compound  symmetry  system  method  remark  result  lab value
ordered Na2Mo0.5W0.5O4  F-43m  -  PET-MAD-S 1.6 (machine-learned potential)  -  incompressibility 58 GPa  -
SnZnN2  R3m  -  PET-OMat-S (machine-learned potential)  -  cell volume per atom 14.0 A^3/atom  -
Mo2S3Se  Pmm2  Sb substituting for Se, 1 in 4  DFT (LDA)  doubtful: the moment doesn't fit the electron count, so bands are partly filled on this k-mesh  net spin magnetisation per cell 0.691 μ_B; maximum local spin moment 0.159 μ_B  -
In4PAs2Sb  Pm  -  DFT-PBE  -  cell volume per atom 31.0 A^3/atom  -
Fe2CuO4  Fd-3m  -  PBE+U  -  magnetization M 1.29 μB per atom  saturation moment per atom = 0.186 μB (spinel, 0 K)
hcp Ag  P63/mmc  (0001) surface, 14.1 Å film  DFT-PBEsol  -  mean NN distance 2.849 Å; slab thickness d between the centres of the outermost atoms 11.79 Å; minimum distance between any two atoms 2.849 Å  -
AlPdLi2  F-43m  point defect Zn_Al, 1/8 substitution  DFT-PBE  -  near-Fermi-level density of states (DOS, window half-width ≈ 0.4 eV) 0.378 states/eV per atom  -
Zr2SSe2Te  Pm  sheet, 1 layer  PBE+D3(BJ)  -  E_form -1.20 eV atom⁻¹  -